Calculated properties

1. PtAu2 (P-3m1, trigonal), (0001) slab, 14.1 Å thick: TM workfunction 5.32 eV
2. ScV2Ga4 (I4/mmm, tetragonal), (101) slab, 4.0 Å thick: r2SCAN+D3(BJ)-ATM workfunction 4.69 eV
3. Nb3Ru, (010) film, about 9 Å thick ({110} on the underlying cubic axes), with V for the outermost Nb: r²SCAN workfunction 4.32 eV
4. CaLa2Zn (Immm, orthorhombic), (001) slab, 12.3 Å thick: HSE03 workfunction 2.55 eV
5. Sc2RuCo (P4/mmm), (110) surface, 11.1 Å film: PBEsol workfunction 4.01 eV
6. Sr3Au2Sn2 (C2/m, monoclinic), (001) slab, 7.6 Å thick: r²SCAN workfunction 3.20 eV
7. AuIn (P63/mmc, hexagonal), (10-10) slab, 7.4 Å thick: r²SCAN (remark: doubtful) workfunction 3.98 eV
8. ordered Hf0.5Zr0.5As0.5P0.5 (P-3m1, trigonal), (11-20) slab, 7.4 Å thick: r²SCAN workfunction 4.01 eV
9. LaAuAs, (11-20) film, about 9 Å thick (on the ordered crystal's own axes), with Ag for the outermost Au: WC workfunction 3.48 eV
10. AgAuPdSn (P3m1, trigonal), (11-20) slab, 4.6 Å thick: PBEsol workfunction 4.70 eV
11. FeCoNi2 (P-3m1, trigonal), (10-10) slab, 8.5 Å thick: LDA workfunction 5.00 eV
12. Zr3O (P6322), (11-20) surface, 14.0 Å film: PBEsol workfunction 3.38 eV
13. LaCoNiP2 (I-4m2), (100) surface, 5.7 Å film: r2SCAN+rVV10 workfunction 3.40 eV
14. Y4ZnC2Bi (P-6m2, hexagonal), (11-20) slab, 9.1 Å thick: r²SCAN workfunction 2.90 eV
15. HfPd4Zn5 (P4/mmm, tetragonal), (110) slab, 4.4 Å thick: r²SCAN workfunction 4.46 eV
16. YNi4P2 (P42/mnm), (001) surface, 8.9 Å film: r²SCAN workfunction 4.12 eV